DFT results

| Compound | Symmetry | Case | Theory | Calculated band gap [eV] |
|---|---|---|---|---|
| rhombohedral B₅P₃Sb₂ | R3m | - | PBEsol | 0.17 |
| In8TeS3Se4 | P3m1 | -2% uniaxial strain along [1-100] | r2SCAN+D3(BJ) | 0.44 |